| Formula | Space group | Theory | Theoretical band gap [eV] |
|---|---|---|---|
| monoclinic Cu2CoSiO5 | C2/m, No. 12 | r2SCAN+U | 0.9 |